Calculated properties

When the gas-phase dissociative electron attachment e⁻ + IrCp(NH3) → Ir(NH3)⁻ (as loosely held pieces) + Cp is calculated with CCSD(T)//ωB97X-D3(BJ) (remark: not checked against measurements), the thermochemical threshold at 0 K is 2.73 eV.
We ran PBEsol on r2SCAN geometries on In migration by the vacancy mechanism in MoC (P-6m2) (on Mo's site, paired with a vacancy of Mo) (remark: not checked against measurements; activation energies built on it missed their lab check) and found that its migration barrier within the (001) plane is 4.06 eV, its upper bound on the 3D migration barrier is 4.15 eV and its energy of the highest solute–vacancy exchange transition state above the lowest-energy solute–vacancy pair is 2.15 eV.
When an In atom (bonded to 6 O; 3.85 Å from the defect) at an O vacancy holding one H (charge -1; as H on metal; the missing O was bonded to 4 In; nearest metals In at 2.2 Å, In at 2.3 Å, In at 2.5 Å, In at 2.6 Å and Ga at 3.5 Å) in amorphous In-Ga-Zn oxide (In:Ga:Zn = 3:1:1) is calculated with DFT-r2SCAN (remark: not checked against measurements; a learned potential made the glass; it may ionize in a larger cell; metals trap two of the electrons, and in HSE06 such forms are almost never as stable as charge +1; without the cell's charged background, about 0.2 eV higher per unit of positive charge; with the core hole its sign may differ), the initial-state In 1s core-level binding energy shift relative to the In average in the defect-free film is 0.03 eV and the defect-induced initial-state shift in the In 1s binding energy of the same atom is 0.05 eV.
We ran harmonic transition-state theory on r2SCAN+rVV10//rev-vdW-DF2 on the reaction CH2CH2CO* + O* → CHCH2CO* + OH* on Ir(100) (remark: the same calculation in rev-vdW-DF2 missed its lab check on barriers) and found that its base-10 logarithm of the per-site forward rate constant in s⁻¹ at 200 °C and unit coverages is 4.6, its base-10 logarithm of the per-site forward rate constant in s⁻¹ at 300 °C and unit coverages is 6.0, its base-10 logarithm of the per-site forward rate constant in s⁻¹ at 400 °C and unit coverages is 7.0 and its lg(k_rev/s⁻¹) at 300 °C, site-normalised, unit coverages is 2.5.
We ran harmonic transition-state theory on r2SCAN+rVV10//rev-vdW-DF2 on the reaction Mo(cyclo[CCHCHCHCHCH])* → Mo* + cyclo[CCHCHCHCHCH]* on Mo(321) (remark: the same calculation in rev-vdW-DF2 missed its lab check on barriers; an adsorbate's ring lies on the surface, and has nearly left its metal; the barrier may be far too high, as the path may not begin at the reactant's lowest pose) and found that its log10 kf(200 °C) in s⁻¹ is -2.2, its log10 kf(300 °C) in s⁻¹ is 0.3 and its log10 kf(400 °C) in s⁻¹ is 2.2.
We ran DFT-r2SCAN on Ru-site In in amorphous Ru₈₀P₂₀ (sample mean, one value per site) (remark: not checked against measurements; a learned potential made the glass; sites were chosen for an easy hop of the host's atom) and found that its defect-pair binding energy with a neighbouring V_Ru (positive: attractive, negative: repulsive) is 0.51 eV.
When the gas-phase reaction NbCl₄I + HI → NbCl₃I₂ + HCl is calculated with ωB97X-D3(BJ), the singlet TS entropy relative to isolated reactants (T = 298 K, p = 1 bar) is -153.1 J/(mol K) and the zero-point energy correction to the activation enthalpy from separated reactants (singlet pathway) is -2.6 kJ mol⁻¹.
When Ag diffusion via vacancies in RuTi (Pm3̄m, no. 221) (substitutional on the Ru site, paired with a Ru vacancy, chemical potentials limited by the elemental phases or spontaneous vacancy formation, competing compounds neglected) is calculated with optB86b-vdW on r2SCAN geometries (remark: the same calculation in r2SCAN missed its lab check; an upper bound; diffusion in real samples may be far faster), the diffusion activation energy at the equilibrium vacancy concentration under Ru-rich conditions is 6.39 eV and the diffusion activation energy at the equilibrium vacancy concentration under Ti-rich conditions is 4.86 eV.
When Zn and Ti co-doped wurtzite AlN (16.7% and 16.7% of cation sites, respectively) ((0001) growth plane, +2% biaxial strain, disorder represented by a single quasi-random Al₃₂Zn₈Ti₈N₄₈ supercell) is calculated with DFT-r2SCAN (remark: the same calculation in HSE06 missed its lab check), the theoretical electronic band gap (counting any defect levels) is 1.6 eV.
We ran DFT-r2SCAN on an oxygen divacancy (V_O–V_O) in ordered Hf₀.₅Zr₀.₅O₂ (Pc, no. 7) (O sites coordinated by 2 Hf + 1 Zr (mean bond 2.11 Å) and by 2 Hf + 2 Zr (mean bond 2.19 Å), magnetic moment 1 μB for q = +3 and 0 μB for q = +2, q = +3 in its metastable geometry) (remark: one charge is never the lowest (negative U); the pair isn't bound at some charges) and found that its mass-weighted structural difference ΔQ = (Σ mi ΔR_i²)^½ between charge states +3 and +2 is 2.65 amu^½ Å and its largest single-atom relaxation between charge states +3 and +2 is 0.11 Å.
We ran r2SCAN + one-dimensional multiphonon theory with HSE06 coupling on a nitrogen–aluminum divacancy (V_N–V_Al) in wurtzite AlN (P6₃mc, no. 186) (total magnetization (μB): 1 for q = -1, 0 for q = -2) (remark: the carrier changes its orbital on the way; such values missed their lab check badly, and real capture can be far faster) and found that its σn (direct multiphonon, 300 K, q = -1) is 1.8e-22 cm².
When an ordered monolayer of the alcohol C10H5F17O (R-OH → RO* + ½ H2, R = 1H,1H,2H,2H-perfluorodecyl) on (110) face of bare tungsten (surface density 2.36 molecules per nm², 1 in each cell) is calculated with rev-vdW-DF2 (remark: not checked against measurements), the average reaction energy per adsorbate (uncoated surface and gas as reference, negative = favourable) is -2.25 eV, the area-normalized reaction energy with respect to the uncoated substrate and the vapor (negative values favorable) is -5.3 eV/nm² and the bare-substrate work function is 5.06 eV.
When an In atom (bonded to 5 O at 2.06 to 2.24 Å) in amorphous InZnO_x (In/Zn = 2/1) (pristine structure from quench run 3) is calculated with DFT-r2SCAN (remark: such values missed their lab check, which had only other elements; a learned potential made the glass; the sign means little, as η is near 1), the ¹¹⁵In NQCC (C_Q) is 95 MHz and the EFG asymmetry parameter η is 0.97.
We ran harmonic transition-state theory on RPBE//rev-vdW-DF2 on the reaction Hf(NH2)CpCl3* → Hf(NH2)CpCl2* + Cl* on Hf/N-terminated HfN(100) and found that its log10 kf(200 °C) in s⁻¹ is 6.0, its log10 kf(300 °C) in s⁻¹ is 7.1, its log10 kf(400 °C) in s⁻¹ is 7.8 and its lg(k_rev/s⁻¹) at 300 °C, site-normalised, unit coverages is 3.6.
We ran PBEsol ΔSCF on HSE06 geometries on a Si atom (bonded to 1 O at 1.67 Å and 2 Si at 2.38 Å; 2.1 Å from the defect's centre; 1.9 Å into the Si from the interface) at a Si vacancy (charge 0; 0.4 Å into the Si from the interface) in a stack of Si(001) with an overlayer of HfO₂ (remark: atoms' shifts narrowly missed their lab check; one small model of the interface; the frozen core made Si's shifts 12% too large in test molecules) and found that its Si 2p core-level shift relative to the mean binding energy inside defect-free Si is 1.04 eV, its Si 2p binding energy shift due to initial-state effects, relative to the line averaged over the silicon interior before the defect is introduced is 1.04 eV and its screening contribution to the Si 2p binding-energy shift with respect to the average inside the silicon without the defect is 0.00 eV.
We ran PBE0-D3(BJ)/SMD//B3LYP-D4 on hydrolysis of the In–P bond in the InP cluster model In(OH)₂(H₂O)-PH₂ by H2O in aqueous solution (microsolvated by 4 additional waters, hydrolysis in pure water) (remark: this method missed its lab check; includes the metal's uptake of water; the metal may hold too few waters) and found that its complexation free energy at 25 °C (reactant complex minus separated reactants) is -11.2 kJ mol⁻¹.